Q: What does PBEsol (partly with r2SCAN force constants) + T-matrix and Boltzmann transport give for N on P's site in zinc-blende BP [F-43m] (neutral) (remark: the same calculation in r2SCAN missed its lab check)?
A: The phonon thermal conductivity at 300 K and a defect density of 1 × 10¹⁷ cm⁻³ is 495 W/(m K), the phonon heat conductivity for 1 × 10¹⁸ defects per cubic centimetre at 300 K is 493 W/(m K), the lattice thermal conductivity (LTC) with 1 × 10^19 defects/cm^3 at T = 300 K is 475 W/(m K), the kph (300 K, defect conc. 1e20 cm⁻³) is 371 W/(m K) and the phonon thermal conductivity at 300 K and a defect density of 1 × 10²¹ cm⁻³ is 186 W/(m K).

Task: estimate the optB88-vdW//rev-vdW-DF2 result for ZrI4 [C2/c, #15] (remark: not checked against measurements; has imaginary modes).
Answer: ΔEf (from solid Zr and I₂ gas) -1.33 eV/atom

Task: estimate the r2SCAN result for ZrO2 in the tetragonal P42/nmc structure with Sr replacing 3.12% of the cations, charge-balanced by vacancies on 1.56% of the O sites (clamped to the polar phase's (111) plane at -3% biaxial strain, in its own lowest orientation, one quasi-random Zr31SrO63 cell) (remark: not checked against measurements; the tetragonal cell is distorted, and is tetragonal only on average).
Answer: shortest lattice parameter of the pseudocubic cell 5.144 Å, intermediate-length cell edge in the pseudocubic setting 5.147 Å and largest pseudocubic lattice parameter 5.302 Å

Q: What does B2GP-PLYP-D3(BJ)//ωB97X-D3(BJ) give for the gas-phase electron–TeBr(NH2) collision process yielding the Te(NH2)⁺ fragment ion, a neutral Br atom and 2 free electrons (remark: not checked against measurements; a ground state's spin is unsure)?
A: The thermochemical threshold at 0 K is 10.33 eV.

Q: What does PBEsol give for gold on a lattice site in α-Ta (remark: this method missed its lab check)?
A: The ΔEf at a hydrostatic volume change ΔV/V0 = -1.5% is -33 meV, the ΔEf at a hydrostatic volume change ΔV/V0 = +1.5% is 31 meV, the change in defect formation energy at -2% biaxial strain in the (110) plane is -40 meV, the change in defect formation energy at +2% biaxial strain in the (110) plane is 41 meV, the strain-induced shift in formation energy, uniaxial stress along [100], ε = -1% is -6 meV and the strain-induced shift in formation energy, uniaxial stress along [100], ε = +1% is 5 meV.

Task: estimate the r2SCAN result for the 21 O atoms (those within 4 Å of the defect) at an O vacancy holding one H (charge -1; as H on metal; the missing O was bonded to 3 In; nearest metals In at 1.5 Å, In at 2.2 Å, Ga at 2.5 Å, In at 2.7 Å and In at 3.5 Å) in amorphous In-Ga-Zn oxide (In:Ga:Zn = 3:1:2) (remark: not checked against measurements; a learned potential made the glass; it may ionize in a larger cell; metals trap two of the electrons, and in HSE06 such forms are almost never as stable as charge +1; includes a lasting rearrangement of the glass; without the cell's charged background, about 0.2 eV higher per unit of positive charge).
Answer: mean O 1s binding energy shift in the initial-state approximation, relative to the same atoms without the defect 0.02 eV

Task: estimate the r2SCAN result for a complex of an interstitial carbon atom and gold on a lattice site in Si (charge -2, Cs symmetry, atom: the defect's C, with 3 Si as neighbours).
Answer: highest single-atom vibrational wavenumber with all other atoms frozen 921 cm^-1, ν̃_E (intermediate-stiffness axis, all other atoms fixed) 611 cm^-1 and Einstein wavenumber along the softest principal axis (all other atoms fixed) 308 cm^-1

Task: estimate the r2SCAN+rVV10//rev-vdW-DF2 result for breakdown of CH3OH already adsorbed on molybdenum (111) into CH3* and OH* (remark: not checked against measurements).
Answer: reaction energy with each species adsorbed separately -1.74 eV

Q: What does r2SCAN+rVV10 give for atomic F adsorbed on bare hexagonal La2O3(0001) (coverage 0.83 per nm²) (remark: not checked against measurements)?
A: The adsorption energy, defined as E(adsorbate/surface) − E(surface) − E(free adsorbate) is -2.99 eV and the adsorption energy relative to ½ F2 is -2.13 eV.

Q: What does rev-vdW-DF2 give for the SiCl(CH3)2 adsorbate on Ir(111)?
A: The net adsorbate charge (Bader partitioning of the electron density) is 0.53 e, the adsorption-induced work function change at a coverage of one adsorbate per 1.03 nm² is -0.71 eV and the highest harmonic vibrational frequency of the adsorbate is 3018 cm^-1.

Task: estimate the HISS result for an N dangling bond (backed by two Si and one Al) with Se in place of the N near the interface of Si3N4 on the polar faces of Al0.25Ga0.75N (1.1 Å into the amorphous Si3N4 from interface 1, the metal face, (0001), of Al0.25Ga0.75N against Si3N4) (remark: one site in one model; shallow levels aren't counted; a stable charge may be missing).
Answer: charge state stable throughout the band gap of Al0.25Ga0.75N 0.00 e

Q: What does r2SCAN give for a Zn atom (bonded to 4 O at 1.91 to 2.03 Å) in amorphous Ga-Zn-O with Ga:Zn = 1:5 (defect-free, quenched sample 1) (remark: such values missed their lab check; a learned potential made the glass)?
A: The electric quadrupole interaction constant C_Q(⁶⁷Zn) is 13.8 MHz and the quadrupolar asymmetry parameter ηQ is 0.57.

Task: estimate the B2GP-PLYP-D3(BJ)//ωB97X-D3(BJ) result for the gas-phase dissociation OtBu → tBu + O (parent molecule: tert-butoxyl radical) (remark: not checked against measurements).
Answer: 0 K bond dissociation energy 3.79 eV

Q: What does r2SCAN give for a complex of an interstitial oxygen atom and an interstitial oxygen atom in beta-Si3N4 [P63/m, #176] (charge -2, C1 symmetry, local vibrational mode: the only one found about its light atoms, an asymmetric N-N-Si stretch) (remark: the defect has a further local mode, which wasn't calculated; may lie within the host's longitudinal optical band)?
A: The harmonic frequency ω is 1161 cm^-1, the ν̃_harm (¹⁴N → ¹⁵N at the defect's N) is 1141 cm^-1 and the harmonic wavenumber ν̃ with one nitrogen-14 atom 1.45 Å from the defect's nitrogen replaced by nitrogen-15 is 1151 cm^-1.

Q: What does ωB97M-V//ωB97X-D3(BJ) give for the gas-phase dissociative electron attachment e⁻ + SnMe2(OH) → SnMe2⁻ + OH (remark: not checked against measurements)?
A: The thermochemical threshold at 0 K is 2.10 eV.

Q: What does HSE06-D3(BJ)//r2SCAN+rVV10 give for the reaction O-[C4H12NSi]* + Hf(MeCp)2Me2 → O-Hf(MeCp)2Me* + [C4H12NSi]Me (Hf(MeCp)2Me2 = dimethylbis(methylcyclopentadienyl)hafnium) at a full inhibitor layer of bis(dimethylamino)dimethylsilane (bound by SiMe2(NMe2)2 + H* → SiC4H12N* + C2H7N; 2.1 per nm²), less one molecule per cell, on amorphous SiO2 with 4.1 OH per nm² (1.45 nm² cell) (remark: not checked against measurements; a higher saddle may lie on the way; from a constrained structure, not a true saddle; one patch of a glass that a learned potential made; the reference layer relaxed to a lower form; the slab has a lower form; the true top may be higher)?
A: The ΔE‡ relative to the separated reactants is 1.89 eV and the ETS − EIS, with the adsorbed state as initial state (IS) is 2.91 eV.

Q: What does harmonic transition-state theory on rev-vdW-DF2 give for the decomposition of surface-bound CH3CCH to surface-bound CH3CC and hydrogen adatom on Rh(111) (remark: this method missed its lab check on barriers)?
A: The log10 of the forward rate constant in s⁻¹ at 200 °C is 4.7, the log10 of the forward rate constant in s⁻¹ at 300 °C is 6.3, the log10 of the forward rate constant in s⁻¹ at 400 °C is 7.4, the common logarithm of the rate constant of the back reaction in s⁻¹ per site, at 300 °C and unit coverages is 7.4 and the log₁₀ of the surface reaction probability per collision from the gas phase at 300 °C is 0.0.

Task: estimate the PBEsol result for Td-IrNbTe4 (r2SCAN structure, axes a < b < c) (remark: without dispersion, so weakly bound layers or chains may lie too far apart).
Answer: G/A (ballistic) across (001) 0.0395 ×10¹⁵ S/m², G/A (ballistic) across (100) 0.0893 ×10¹⁵ S/m², G/A (ballistic) across (010) 0.0316 ×10¹⁵ S/m², G/A (ballistic) across (110) 0.0858 ×10¹⁵ S/m², G/A (ballistic) across (101) 0.0878 ×10¹⁵ S/m² and G/A (ballistic) across (011) 0.0382 ×10¹⁵ S/m²

Task: estimate the PBEsol result for the Al vacancy on Li-terminated L12 Al3Li(100) (top atoms shifted to the lowest form found in the cut's own cell) (remark: the same calculation in r2SCAN missed its lab check on pure metals' adatoms; this form of the face wouldn't be stable in equilibrium).
Answer: migration energy Em 0.58 eV

Task: estimate the r2SCAN+rVV10 result for the reaction NH2* + H* → NH3(g) (recombinative desorption) at two neighbouring top atoms (Ga-NH2 and Ga-H) on +3.0% in-plane-strained GaN(0001) surface covered with H apart from the reacting site (H on three top atoms in four, 1.11 nm² cell).
Answer: net Bader charge of the reacting H atom at the saddle point 0.09 e and net Bader charge of the reacting N atom at the saddle point -1.20 e

Task: estimate the r2SCAN result for an O atom (bonded to 3 In and 1 Zn; 3.56 Å from the defect) at interstitial H (charge +1; as a hydroxyl; nearest metals In at 2.5 Å, In at 2.5 Å, In at 3.0 Å, In at 3.0 Å and In at 3.0 Å) in amorphous In-Ga-Zn oxide (In:Ga:Zn = 5:1:3) (remark: not checked against measurements; a learned potential made the glass; without the cell's charged background, about 0.2 eV higher per unit of positive charge; with the core hole its sign may differ).
Answer: initial-state O 1s binding energy relative to the average for oxygen in the defect-free film 0.14 eV and ΔEB(O 1s, initial state) with respect to the same site in the defect-free cell 0.25 eV

Q: What does LAK on r2SCAN geometries give for an O atom (bonded to 3 In; 3.21 Å from the defect) at an O vacancy (charge +2; the missing O was bonded to 4 In; nearest metals In at 2.3 Å, In at 2.5 Å, In at 2.5 Å, In at 2.6 Å and In at 3.1 Å) in amorphous In2O3 (a-In2O3) (remark: such values missed their lab check; a learned potential made the glass)?
A: The ¹⁷O NMR quadrupolar coupling parameter C_Q is 4.15 MHz.

Q: What does ωB97X-D3(BJ) give for gaseous Ir(SiH3)(CO)3 (name: tricarbonyl(silyl)iridium)?
A: The largest ∠C–Ir–Si is 179 °.

Q: What does transition-state theory on rev-vdW-DF2//r2SCAN+rVV10 give for the reaction C2H6ClOSi* + H* → C2H7ClOSi at a full inhibitor layer of dichlorodimethylsilane (bound by SiMe2Cl2 + H* → SiC2H6Cl* + HCl; 3.6 per nm²) on amorphous Al2O3 with 7.2 OH per nm² (1.11 nm² cell) (remark: r2SCAN+rVV10 missed its lab check on layers' densities and losses; one patch of a glass that a learned potential made; the loss may only thin the layer; the slab has a lower form)?
A: The base-10 logarithm of the per-site net rate in s⁻¹ at 150 °C, assuming no competing reactions is 6.7, the base-10 logarithm of the per-site net rate in s⁻¹ at 250 °C, assuming no competing reactions is 8.0, the base-10 logarithm of the per-site net rate in s⁻¹ at 350 °C, assuming no competing reactions is 8.8 and the base-10 logarithm of the per-site net rate in s⁻¹ at 450 °C, assuming no competing reactions is 9.4.

Task: estimate the rev-vdW-DF2 result for CH3C(C)C(C)CH3 on the Ru/Si-terminated CsCl-type RuSi(110) surface.
Answer: net adsorbate charge (Bader partitioning of the electron density) -1.95 e, adsorption-induced work function change at a coverage of one adsorbate per 0.97 nm² -0.90 eV and highest harmonic vibrational frequency of the adsorbate 3038 cm^-1

Task: estimate the PBEsol result for diffusion of zirconium-site tantalum via zirconium vacancies in rock-salt ZrN [Fm-3m, #225] (path: the lowest for long-range travel) (remark: not checked against measurements).
Answer: diffusion energy barrier 4.55 eV

Task: estimate the r2SCAN with a full core hole result for an O atom (neighbours Ga at 1.85 Å (which has 4 O), Zn at 2.01 Å (3 O), In at 2.06 Å (4 O)) in amorphous InGaZnO4 of low density (4.75 g/cm³) (defect-free, quenched sample 2, 1 eV broadening, energy scale calibrated to ZnO's measured peak) (remark: not checked against measurements; a learned potential made the glass).
Answer: O K-edge absorption cross section at the 1st of 2 peaks 0.74 Mb and cross section at the 2nd of 2 maxima in the O K-edge NEXAFS 1.04 Mb

Task: estimate the scalar-relativistic CCSD(T) result for the Cs + Re system (two neutral atoms in free space) (lowest electronic state found, relative to the separate atoms) (remark: not checked against measurements; lacks spin-orbit coupling, which matters here).
Answer: E_int at R = 2.4 Å 1.414 eV and E_int at R = 2.6 Å 0.785 eV

Task: estimate the r2SCAN+rVV10 result for hexafluorobutadiene adsorbed on bare Ru(0001) (coverage 0.99 per nm², intact).
Answer: Bader net charge on the adsorbed molecule or its fragments -1.05 e and change in surface work function due to the adsorbate 0.48 eV

Q: What does ωB97M-V//ωB97X-D3(BJ) give for gaseous SiEtCl3 (name: trichloro(ethyl)silane) (remark: not checked against measurements)?
A: The vertical ionization potential is 11.11 eV, the first adiabatic ionization energy is 10.13 eV and the vertical detachment energy (VDE) of the anion is 2.43 eV.

Task: estimate the PBEsol result for pseudomorphic Au/Al(110) (remark: the same calculation in r2SCAN+rVV10 missed its lab check on wetting).
Answer: wetting energy per atom for monolayer 1 (relative to unstrained bulk metal, negative if wetting is favorable) -0.79 eV, incremental formation energy per atom of layer 2 vs. unstrained bulk metal 0.19 eV, incremental formation energy per atom of layer 3 vs. unstrained bulk metal 0.02 eV, change in surface free energy from the first ML at 0 K, with the metal chemical potential set to the bulk metal -1.11 J m-2, binding energy per atom of the first monolayer relative to free atoms (positive = bound) 4.52 eV and energy cost per atom of placing the first monolayer in the second layer, with the substrate's top layer above it 0.17 eV

Task: estimate the r2SCAN-D4//ωB97X-D3(BJ) result for the gas-phase ion-pair formation e⁻ + GaMe(NHMe) → GaMe⁺ + NHMe⁻ + e⁻ (remark: not checked against measurements).
Answer: thermochemical threshold at 0 K 9.32 eV